{"formula": "Sr4Fe6SbO12", "sg": "Fmm2, orthorhombic", "xc": "r²SCAN", "largest spin moment on one atom [μB]": 3.960}